First-principles data

crystal & symmetry & system & theory & result \\
\hline
potassium silver platinum fluoride (KAgPtF$_6$) & P312, no. 149 & +1% equibiaxial strain in (0001) & PBEsol & average volume per atom 17.7 Å3/atom \\
Ga$_2$TeSe & P6$_3$mc, no. 186 & -1.6% equibiaxial strain in (0001) & PET-OMat-S+D3(BJ) (machine-learned potential) & lowest optical-branch frequency at the BZ center (negative for an imaginary mode) 17.63 cm⁻¹ \\